{"formula": "InSbSe", "sg": "Pm", "case": "sheet, number of layers: 2", "xc": "HSE06+D3", "cleavage energy E_cl [J/m²]": 0.21}
{"formula": "SnP2O6F2", "sg": "P-3", "case": "sheet, 2 layers", "xc": "rev-vdW-DF2", "cleavage energy E_cl [J/m²]": 0.16}
{"formula": "Ni5GaSe2", "sg": "I4/mmm", "case": "sheet, number of layers: 2", "xc": "r2SCAN+rVV10", "cleavage energy E_cl [J/m²]": 0.47}
{"formula": "ordered Zr0.5Ti0.5SeTe", "sg": "Pm", "case": "sheet, number of layers: 1", "xc": "r2SCAN+D3(BJ)", "cleavage energy E_cl [J/m²]": 0.37}
{"formula": "SbSeCl", "sg": "P21/m", "case": "sheet, 1 layer", "xc": "PET-OMat-S+D3(BJ) (machine-learned potential)", "cleavage energy E_cl [J/m²]": 0.25}
{"formula": "BiSF", "sg": "P3m1", "case": "sheet, number of layers: 1", "xc": "rev-vdW-DF2", "cleavage energy E_cl [J/m²]": 0.34}
{"formula": "ZrSe5", "sg": "Cmcm", "case": "sheet, number of layers: 2", "xc": "vdW-DF2", "cleavage energy E_cl [J/m²]": 0.21}
{"formula": "YFBr2", "sg": "Immm", "case": "sheet, number of layers: 4", "xc": "rVV10", "cleavage energy E_cl [J/m²]": 0.24}
{"formula": "LiAlP2S6", "sg": "C2/c", "case": "sheet, number of layers: 2", "xc": "r2SCAN+D3(BJ)", "cleavage energy E_cl [J/m²]": 0.28}
{"formula": "In2S2Se", "sg": "R-3m", "case": "sheet, number of layers: 2", "xc": "r2SCAN+D3(BJ)", "remark": "doubtful: the cells may differ in a second way, such as a distortion that only some of them made, so their differences needn't come from the stated change", "cleavage energy E_cl [J/m²]": 0.26}
{"formula": "PtPdSe4", "sg": "C2/m", "case": "sheet, number of layers: 1", "xc": "r2SCAN+D3(BJ)", "cleavage energy E_cl [J/m²]": 0.50}
{"formula": "Hf2S2SeTe", "sg": "Pm", "case": "sheet, 1 layer", "xc": "PET-OMat-S+D3(BJ) (machine-learned potential)", "cleavage energy E_cl [J/m²]": 0.40}